Computed values

| compound | space group | method | result |
|---|---|---|---|
| iron(II) sulfide | Cmme | r²SCAN+rVV10 | mean Bader basin volume (Fe) 11.8 Å³; mean Bader basin volume (S) 24.9 Å³ |
| FeCoPd4 | C2/m | DFT (r2SCAN) | mean Bader basin volume (Fe) 10.7 Å³; mean Bader basin volume (Co) 11.2 Å³; mean Bader basin volume (Pd) 15.5 Å³ |
| Eu₃GdAl₈ | R3m | DFT (r2SCAN) | mean Bader basin volume (Eu) 20.4 Å³; mean Bader basin volume (Gd) 20.0 Å³; mean Bader basin volume (Al) 21.8 Å³ |
| Fe₂CoPt₉ | P4/mmm | DFT (r2SCAN) | mean Bader basin volume (Fe) 9.4 Å³; mean Bader basin volume (Co) 9.8 Å³; mean Bader basin volume (Pt) 16.3 Å³ |
| NiTeSe | Pmn2₁ | DFT (r2SCAN) | mean Bader basin volume (Ni) 12.3 Å³; mean Bader basin volume (Te) 26.8 Å³; mean Bader basin volume (Se) 24.0 Å³ |
| TaV2WMo5 | Cmc21 | DFT (r2SCAN) | mean Bader basin volume (Ta) 16.2 Å³; mean Bader basin volume (V) 11.1 Å³; mean Bader basin volume (W) 17.9 Å³; mean Bader basin volume (Mo) 16.4 Å³ |
| La2Zn7Ga | P-4m2 | DFT (r2SCAN) | mean Bader basin volume (La) 23.0 Å³; mean Bader basin volume (Zn) 18.3 Å³; mean Bader basin volume (Ga) 19.9 Å³ |
| Ca₄ScMg₅ | P4/mmm | DFT (r2SCAN) | mean Bader basin volume (Ca) 18.2 Å³; mean Bader basin volume (Sc) 21.2 Å³; mean Bader basin volume (Mg) 40.3 Å³ |
| Zr₂NiPdAu₂In₂ | P4̄m2 | DFT (r2SCAN) | mean Bader basin volume (Zr) 13.9 Å³; mean Bader basin volume (Ni) 16.5 Å³; mean Bader basin volume (Pd) 20.0 Å³; mean Bader basin volume (Au) 22.5 Å³; mean Bader basin volume (In) 17.5 Å³ |
| LaLuNi₂Si₄ | Amm2 | DFT (r2SCAN) | mean Bader basin volume (La) 19.9 Å³; mean Bader basin volume (Lu) 14.7 Å³; mean Bader basin volume (Ni) 14.8 Å³; mean Bader basin volume (Si) 17.4 Å³ |
| YPdAgIn | F4̄3m | DFT (r2SCAN) | mean Bader basin volume (Y) 14.8 Å³; mean Bader basin volume (Pd) 23.1 Å³; mean Bader basin volume (Ag) 21.6 Å³; mean Bader basin volume (In) 21.0 Å³ |
| Ag₂SeS | Cm | DFT (r2SCAN) | mean Bader basin volume (Ag) 18.5 Å³; mean Bader basin volume (Se) 24.2 Å³; mean Bader basin volume (S) 21.7 Å³ |